hydroxylated α-cristobalite SiO2(101) (single silanols, 4.9 OH/nm²), band of the Si-O stretch of OH bonded to Al and Si (one mode per cell) at the reacting site after the step Al-O-H* + HfCl4 → Al-O-HfCl3* + HCl (earlier: AlMe3 monomer binds at O-H and loses Me as CH4, then H2O replaces the grafted group's Me with OH, releasing CH4 (twice)), 1.6 nm² surface cell
functional: DFT-PBEsol
remark: not checked against measurements; the product may have lower forms; rough, from few k-points
infrared intensity (per cell, summed over both in-plane directions): 170 km/mol

Al(C2H5)3Cl* → Al(C2H5)3* + Cl* on Al/Cu-terminated θ-CuAl2(101)
functional: r²SCAN+rVV10//rev-vdW-DF2
remark: the same calculation in rev-vdW-DF2 missed its lab check; only an estimate, as no saddle converged
activation barrier from the adsorbed reactant: 0.29 eV